Zr₂CSn MAX phase [P6₃/mmc], (112̄0) face, 5.1-Å-thick slab
functional: r²SCAN
remark: doubtful: it includes the strain energy of another functional's geometry
surface energy per unit area: 2.0 J m⁻²